compound  space group  theory  result
lutetium oxyselenide  P-3m1  r2SCAN  average Bader charge of Lu 2.11 e; average Bader charge of O -1.43 e; average Bader charge of Se -1.35 e
Na2NiO2  Cmc21  r2SCAN+U  formation energy per atom -1.35 eV atom⁻¹
RbNa2MnH6  P2_1/c  HSE06  calculated Eg (direct) 2.65 eV
LaAu4Ge2  Cmmm  r2SCAN  n(La 5d) per atom summed over filled states 2.1; La 5d-band center vs. EF (occupied states) -2.93 eV; n(La 4f) per atom summed over filled states 0.2; La 4f-band center vs. EF (occupied states) -2.22 eV; n(Au 5d) per atom summed over filled states 9.7; Au 5d-band center vs. EF (occupied states) -4.83 eV
Mg2NiGa8  P4/mmm  r2SCAN  energy width ΔE of the hyperbolic window 0.00 eV; mean interband ε″ (800–2500 nm) 80
Cs2La2PaSe6  C2/m  r2SCAN+rVV10  electron effective mass 3.80 m_e
ordered CuGa0.5Al0.5Te2  I-4  GW (G0W0@r2SCAN)  quasiparticle weight at the valence band maximum 0.74; renormalisation factor Z at the conduction-band minimum 0.78
Cs2TlInI4  P2/m  r2SCAN+rVV10  calculated Eg (direct) 2.84 eV; calculated energy gap including spin-orbit interaction 2.55 eV